Calculations on SrLaCu10 (space group Pmmm) with r²SCAN yield an ωp of 4.54 eV, a root-mean-square Fermi velocity of 5.18 ×10⁵ m/s, a product of resistivity and mean free path of 13.8 ×10⁻¹⁶ Ω m², a lowest free-carrier plasma energy of 3.59 eV, a maximum plasma energy ħω_p of 5.92 eV and a resistivity scaling figure of merit ρλ for the best axis of 9.15 ×10⁻¹⁶ Ω m². With r²SCAN, we obtain for Y2PdIn (space group #123) an ωp of 4.38 eV, a root-mean-square Fermi velocity of 6.01 ×10⁵ m/s, a product of resistivity and mean free path of 16.0 ×10⁻¹⁶ Ω m², a lowest free-carrier plasma energy of 4.30 eV, a maximum plasma energy ħω_p of 4.54 eV and a resistivity scaling figure of merit ρλ for the best axis of 14.0 ×10⁻¹⁶ Ω m². Calculations on La2Zn2Sn (space group Cmmm) with r²SCAN yield an ωp of 3.54 eV, a root-mean-square Fermi velocity of 4.20 ×10⁵ m/s, a product of resistivity and mean free path of 17.6 ×10⁻¹⁶ Ω m², a lowest free-carrier plasma energy of 3.40 eV, a maximum plasma energy ħω_p of 3.70 eV and a resistivity scaling figure of merit ρλ for the best axis of 14.9 ×10⁻¹⁶ Ω m². Calculations on Sr2Pd2ZnAl (space group #72) with r²SCAN yield an ωp of 4.14 eV, a root-mean-square Fermi velocity of 5.68 ×10⁵ m/s, a product of resistivity and mean free path of 17.7 ×10⁻¹⁶ Ω m², a lowest free-carrier plasma energy of 2.14 eV, a maximum plasma energy ħω_p of 4.88 eV and a resistivity scaling figure of merit ρλ for the best axis of 12.8 ×10⁻¹⁶ Ω m². With r²SCAN, we obtain for Ti2PdAu2 (space group #12) an ωp of 2.48 eV, a root-mean-square Fermi velocity of 2.81 ×10⁵ m/s, a product of resistivity and mean free path of 25.7 ×10⁻¹⁶ Ω m², a lowest free-carrier plasma energy of 1.96 eV, a maximum plasma energy ħω_p of 3.21 eV and a resistivity scaling figure of merit ρλ for the best axis of 17.6 ×10⁻¹⁶ Ω m². Calculations on Ca2IrSb2 (space group #12) with r2SCAN+rVV10 yield an ωp of 2.94 eV, a root-mean-square Fermi velocity of 4.16 ×10⁵ m/s, a product of resistivity and mean free path of 26.2 ×10⁻¹⁶ Ω m², a lowest free-carrier plasma energy of 1.93 eV, a maximum plasma energy ħω_p of 3.61 eV and a resistivity scaling figure of merit ρλ for the best axis of 19.6 ×10⁻¹⁶ Ω m². Calculations on BaAgAmSe3 (space group #63) with r2SCAN+rVV10 yield an ωp of 1.41 eV, a root-mean-square Fermi velocity of 1.99 ×10⁵ m/s, a product of resistivity and mean free path of 53.9 ×10⁻¹⁶ Ω m², a lowest free-carrier plasma energy of 0.74 eV, a maximum plasma energy ħω_p of 1.86 eV and a resistivity scaling figure of merit ρλ for the best axis of 31.1 ×10⁻¹⁶ Ω m². Calculations on Y3Co2Ga (space group #123) with r²SCAN yield an ωp of 3.24 eV, a root-mean-square Fermi velocity of 4.46 ×10⁵ m/s, a product of resistivity and mean free path of 22.2 ×10⁻¹⁶ Ω m², a lowest free-carrier plasma energy of 0.84 eV, a maximum plasma energy ħω_p of 3.93 eV and a resistivity scaling figure of merit ρλ for the best axis of 15.4 ×10⁻¹⁶ Ω m². Calculations on RbNi4As3 (space group #123) with r²SCAN yield an ωp of 4.05 eV, a root-mean-square Fermi velocity of 4.42 ×10⁵ m/s, a product of resistivity and mean free path of 13.6 ×10⁻¹⁶ Ω m², a lowest free-carrier plasma energy of 0.71 eV, a maximum plasma energy ħω_p of 4.94 eV and a resistivity scaling figure of merit ρλ for the best axis of 9.14 ×10⁻¹⁶ Ω m². With r²SCAN, we obtain for NpAsS (space group P21/m) an ωp of 1.97 eV, a root-mean-square Fermi velocity of 5.41 ×10⁵ m/s, a product of resistivity and mean free path of 85.9 ×10⁻¹⁶ Ω m², a lowest free-carrier plasma energy of 0.51 eV, a maximum plasma energy ħω_p of 2.97 eV and a resistivity scaling figure of merit ρλ for the best axis of 42.5 ×10⁻¹⁶ Ω m². Calculations on TaPd12In3 (space group #123) with r²SCAN yield an ωp of 3.30 eV, a root-mean-square Fermi velocity of 4.50 ×10⁵ m/s, a product of resistivity and mean free path of 22.8 ×10⁻¹⁶ Ω m², a lowest free-carrier plasma energy of 1.90 eV, a maximum plasma energy ħω_p of 3.81 eV and a resistivity scaling figure of merit ρλ for the best axis of 17.8 ×10⁻¹⁶ Ω m². Calculations on SrCuBi2 (space group #129) with r2SCAN+rVV10 yield an ωp of 4.35 eV, a root-mean-square Fermi velocity of 6.39 ×10⁵ m/s, a product of resistivity and mean free path of 18.7 ×10⁻¹⁶ Ω m², a lowest free-carrier plasma energy of 2.26 eV, a maximum plasma energy ħω_p of 5.08 eV and a resistivity scaling figure of merit ρλ for the best axis of 14.2 ×10⁻¹⁶ Ω m². Calculations on La3Pd8Zn (space group #160) with r²SCAN yield an ωp of 2.55 eV, a root-mean-square Fermi velocity of 3.74 ×10⁵ m/s, a product of resistivity and mean free path of 29.0 ×10⁻¹⁶ Ω m², a lowest free-carrier plasma energy of 2.24 eV, a maximum plasma energy ħω_p of 2.70 eV and a resistivity scaling figure of merit ρλ for the best axis of 25.7 ×10⁻¹⁶ Ω m². Calculations on La3PdN (space group Pnma) with r²SCAN yield an ωp of 2.35 eV, a root-mean-square Fermi velocity of 2.44 ×10⁵ m/s, a product of resistivity and mean free path of 23.2 ×10⁻¹⁶ Ω m², a lowest free-carrier plasma energy of 2.12 eV, a maximum plasma energy ħω_p of 2.49 eV and a resistivity scaling figure of merit ρλ for the best axis of 21.1 ×10⁻¹⁶ Ω m². Calculations on NdAu2Al2 (space group #129) with r²SCAN yield an ωp of 5.23 eV, a root-mean-square Fermi velocity of 6.78 ×10⁵ m/s, a product of resistivity and mean free path of 12.9 ×10⁻¹⁶ Ω m², a lowest free-carrier plasma energy of 4.21 eV, a maximum plasma energy ħω_p of 5.67 eV and a resistivity scaling figure of merit ρλ for the best axis of 11.1 ×10⁻¹⁶ Ω m². Calculations on Pt2Cu2P (space group #37) with r²SCAN yield an ωp of 3.37 eV, a root-mean-square Fermi velocity of 4.34 ×10⁵ m/s, a product of resistivity and mean free path of 19.6 ×10⁻¹⁶ Ω m², a lowest free-carrier plasma energy of 2.97 eV, a maximum plasma energy ħω_p of 3.62 eV and a resistivity scaling figure of merit ρλ for the best axis of 16.1 ×10⁻¹⁶ Ω m².